{"formula": "non-crystalline SiO2 with 4.1 surface OH groups per square nanometer", "case": "reaction O-H* + TiCl4 → O-TiCl3* + HCl at a full inhibitor layer of acetic acid (bound by AcOH + OH* → C2H3O2* + H2O; 3.4 per nm²), less one molecule per cell,, cell footprint 1.45 nm²", "xc": "r2SCAN+rVV10", "remark": "one patch of a glass that a learned potential made; the slab has a lower form", "Bader charge of the reacting O atom at the transition state [e]": -1.42, "Bader charge of the reacting H atom at the transition state [e]": 0.51, "Bader charge of the reacting Ti atom at the transition state [e]": 2.11, "Bader charge of the reacting Cl atom at the transition state [e]": -0.54}